{"compound": "pyrochlore Mn₂Sc₂O₇", "system": "neutral V_Mn, in the manganese-rich limit", "method": "r2SCAN+U", "formation enthalpy [eV]": 9.8}
{"compound": "Pu2C3-type yttrium sesquicarbide", "system": "dilute Se impurity", "method": "r2SCAN meta-GGA", "remark": "it replaces C", "solution energy at the solubility limit [eV]": 4.08, "solute relaxation volume [Å³ per solute atom]": 11.9, "vacancy–solute binding energy at the most strongly binding neighbor site [eV]": 4.08}